Calculated properties

DFT-HSE06 gives Na2Ca2NCl3 (space group R-3m) a calculated band gap of 3.3 eV.